First-principles data

Within r2SCAN meta-GGA, a Zn atom (bonded to 4 O; 2.66 Å from the defect) at interstitial H (charge -1; as H on metal; nearest metals Ga at 1.6 Å, In at 2.3 Å, Zn at 2.7 Å, Ga at 3.0 Å and Ga at 3.0 Å) in low-density amorphous InGaZnO4 (4.75 g/cm³) (remark: such values missed their lab check; a learned potential made the glass; usually not the lowest form at this charge; includes a lasting rearrangement of the glass) is found to have a C_Q(⁶⁷Zn) of -14.8 MHz and an electric field gradient asymmetry parameter of 0.40.